Formula & Space group & System & Functional & Remark & Result \\
\hline
Ag2ZnSnS4 & I-42m & - & GGA-PBEsol & without LO-TO splitting & highest phonon wavenumber at q = 0 (without LO–TO splitting) 330 1/cm \\
SnCuAs$_{2}$ & I$\bar{4}$2d & - & GGA-PBEsol & without LO-TO splitting & highest phonon wavenumber at q = 0 (without LO–TO splitting) 247 1/cm \\
Ga$_{2}$CdPt$_{2}$ & P$\bar{3}$m1 & - & GGA-PBEsol & - & lowest Γ-point phonon frequency excluding acoustic modes (imaginary reported as negative) 78.17 1/cm \\
AgZnLa$_{2}$Ge$_{2}$ & P$\bar{6}$m2 & - & MS-B86bl & - & calculated energy gap 0.00 eV \\
Al$_{2}$Ga$_{3}$P$_{2}$Sb$_{3}$ & R3m & -0.5% (0001) biaxial strain & HSE & - & calculated energy gap 0.91 eV \\
Ga$_{3}$Zn$_{3}$SbAs$_{2}$S$_{3}$ & Cm & - & PET-OMat-S (machine-learned potential) & - & Hill-averaged shear modulus G$_{H}$ 33.69 GPa; isotropic Young's modulus in the Voigt–Reuss–Hill (VRH) scheme 84.55 GPa; highest zone-center phonon frequency of the computed cell 294.7 1/cm; enthalpy of mixing ΔH$_{mix}$ from the R3m end members ZnGaAsS and ZnGaSbS 2.836 meV/atom; polycrystalline Poisson's ratio ν (Hill average) 0.255; aggregate compressional wave velocity V$_{P}$ 4.708 km/s \\
W2TiSi2C5 & R3m & +3% uniaxial strain along [0001], other dimensions held & GGA-PBEsol & - & lowest Γ-point phonon frequency excluding acoustic modes (imaginary reported as negative) 46.39 1/cm \\
Tl$_{2}$Li$_{2}$STe$_{3}$ & C2 & -0.5% (001) biaxial strain & MACE-MPA-0 (machine-learned potential) & - & strain energy per atom 0.170 meV/atom; mean in-plane stress (negative in compression) -0.172 GPa \\